Calculated properties

With rev-vdW-DF2//r2SCAN+rVV10, we obtain for the reaction O-H* + Ru(tmm)(CO)3 → O-Ru(CO)3(tmm·H)* (Ru(tmm)(CO)3 = tricarbonyl(trimethylenemethane)ruthenium) at a full inhibitor layer of butyltrihydroxysilane (bound by Si(nBu)(OH)3 → SiC4H11O3* + H*; 2.8 per nm²), less one molecule per cell, on methylated amorphous SiO2 with 2.8 × 10¹⁴ Si-CH3/cm² and 1.4 × 10¹⁴ OH/cm² (SiOCH model) (1.45 nm² cell) (remark: not checked against measurements; a higher saddle may lie on the way; a surface atom is drawn up, over an unknown barrier; an unconfirmed saddle; one patch of a glass that a learned potential made; the slab may have a lower form) an energy of the transition state with respect to the separated reactants of 1.08 eV, a transition-state energy relative to the adsorbed state of 1.75 eV and a TS energy on the inhibited surface relative to that on the uninhibited surface, each at its best site of 0.61 eV.